DFT results

Task: estimate the TASK result for interstitial O near the interface of amorphous ZrO2 on amorphous Al2O3 (5.5 Å into the amorphous Al2O3 from interface 1, bonded to 2 Al + 1 O at charge 0, bonded to 4 Al at charge -2) (remark: one site in one model; shallow levels aren't counted; includes a wider rearrangement of the stack).
Answer: stable defect charge at E<sub>F</sub> − E<sub>V</sub> = 0, with E<sub>V</sub> that of a-ZrO<sub>2</sub> 0.00 e and stable charge state at the CBM of amorphous ZrO<sub>2</sub> -2 e